RPBE predicts that the (111) facet of fcc copper (10.3-Å-thick slab) has a surface energy of 1.46 J/m^2. Experimentally, Cu (Fm-3m) has a mean surface energy of 1.7 J/m² (solid-vapor).
PBE predicts that the (110) facet of rock-salt cesium fluoride (space group Fm-3m) (6.3-Å-thick slab) (remark: doubtful: it includes the strain energy of another functional's geometry) has a surface energy of 0.25 J/m^2.
PBE gives the (101) facet of LaMn$_{2}$Si$_{2}$ (space group I4/mmm) (7.5-Å-thick slab) a surface energy of 1.59 J/m^2.
PBEsol predicts that the (110) facet of HfZrN$_{2}$ (space group P4/mmm) (4.5-Å-thick slab) has a surface energy of 1.70 J/m^2.